Computed values

ωB97M-V//ωB97X-D3(BJ) predicts that gaseous Hf(NHtBu)(OMe)3 (name: (tert-butylamido)trimethoxohafnium) has a N 2p character of the vertically ionized orbital of 73 %, a C 2p character of the vertically ionized orbital of 9 %, a Hf 5d character of the vertically ionized orbital of 6 %, an O 2p character of the vertically ionized orbital of 6 % and a hole-orbital RMS radius (vertical ionisation) of 1.6 Å. ωB97M-V//ωB97X-D3(BJ) gives gaseous Ni(OH)(iPr-amd) (name: (N,N'-diisopropylacetamidinato)(hydroxo)nickel) a N 2p character of the vertically ionized orbital of 78 %, a C 2p character of the vertically ionized orbital of 7 %, a Ni 3d character of the vertically ionized orbital of 6 % and a hole-orbital RMS radius (vertical ionisation) of 1.9 Å. ωB97M-V//ωB97X-D3(BJ) gives gaseous Ge(hmds)2 (name: bis(bis(trimethylsilyl)amido)germanium) a N 2p character of the vertically ionized orbital of 45 %, a Ge 4p character of the vertically ionized orbital of 19 %, a Ge 4s character of the vertically ionized orbital of 18 %, a C 2p character of the vertically ionized orbital of 8 % and a hole-orbital RMS radius (vertical ionisation) of 2.3 Å.